Calculated properties

1. PtPdSi2 (Pmc2_1, #26): RPBE DOS within ~0.2 eV of EF 0.239 states/eV per atom
2. hcp Y (P63/mmc), (0001) surface, 8.4 Å film: PBEsol DOS within ~0.2 eV of EF 2.208 states/eV per atom
3. CrP (P6_3/mmc, #194): PBE DOS within ~0.2 eV of EF 0.580 states/eV per atom, Fermi velocity averaged over the Fermi surface 3.670 10⁵ m/s
4. (0001) A7 Sb surface, thickness t = 14.7 Å: LDA (remark: doubtful) DOS within ~0.2 eV of EF 0.104 states/eV per atom
5. 1T-PtSe2 (P-3m1, #164): rev-vdW-DF2 DOS within ~0.2 eV of EF 0.241 states/eV per atom
6. CoAu (P4/mmm, #123): WC DOS within ~0.2 eV of EF 1.256 states/eV per atom, Fermi velocity averaged over the Fermi surface 2.917 10⁵ m/s, spin polarisation near the Fermi level -73.91 %, largest on-site spin moment 1.789 μB
7. (100) HfTiCSi surface (Pmn2_1, #31), thickness t = 6.1 Å: PBE DOS within ~0.2 eV of EF 0.842 states/eV per atom
8. (100) Pt2Si surface (I4/mmm, #139), thickness t = 9.9 Å: optB86b-vdW (remark: doubtful) DOS within ~0.2 eV of EF 0.438 states/eV per atom
9. NbMoS4 (Cm, #8), isolated sheet, 1 ML: LDA DOS within ~0.2 eV of EF 0.502 states/eV per atom
10. (100) Hf4PtCd surface (C2/m, #12), thickness t = 5.8 Å: PBE DOS within ~0.2 eV of EF 2.126 states/eV per atom
11. T′-La2CuO4: PBEsol (remark: doubtful) DOS within ~0.2 eV of EF 0.126 states/eV per atom
12. (100) LaRhGe3 surface (I4mm, #107), thickness t = 6.6 Å: r²SCAN+rVV10 DOS within ~0.2 eV of EF 0.338 states/eV per atom